[optB88-vdW] Cs₂CdSnTeSe₃ (Cm) (remark: doubtful: it includes the strain energy of another functional's geometry): enthalpy of formation = -0.90 eV per atom
[DFT (LDA)] Na₂IrF₆ (P3̄1m), +1% (0001) biaxial strain: net magnetization = 0.11 μ_B/atom
[RPA@r2SCAN] AuInO2 (P63/mmc): enthalpy of formation = -1.16 eV per atom
[WC] CoRu₂Au (P4/mmm) (remark: doubtful): net magnetization = 0.23 μ_B/atom
[DFT-r2SCAN] Ti₅CrMn₆ (Immm), at 7.5 gigapascals: electronic DOS in a window of about ±0.4 eV centered on the Fermi energy = 0.892 states/eV per atom
[SevenNet-0 (machine-learned potential)] ScNiO₃ (R3̄c): cell volume per atom = 10.1 Å³ per atom
[r2SCAN+D4] CH₄N₂S (P2₁/c), at 2 gigapascals: electron effective mass = 0.90 m_0
[DFT-r2SCAN] MoAl₈ (I4/mmm): electronic DOS in a window of about ±0.2 eV centered on the Fermi energy = 0.471 states/eV per atom
[DFT-PBEsol] Ge4SSeTe2 (Fmm2): electronic DOS in a window of about ±0.2 eV centered on the Fermi energy = 0.028 states/eV per atom
[DFT-r2SCAN] HfMnCrO₆ (P312): cell volume per atom = 10.3 Å³ per atom
[DFT-r2SCAN] CaLaGaSn (Amm2): electronic DOS in a window of about ±0.2 eV centered on the Fermi energy = 0.448 states/eV per atom, Fermi-surface average of v_F = 3.302 10⁵ m/s, VRH shear modulus G = 31.18 GPa, isotropic Young's modulus in the Voigt–Reuss–Hill (VRH) scheme = 77.60 GPa, Hill-averaged Poisson ratio = 0.244, longitudinal wave speed c_L in a polycrystal = 4.217 km/s
[DFT-r2SCAN] Na3SeO4F (I4/mcm): calculated minimum direct energy gap = 4.490 eV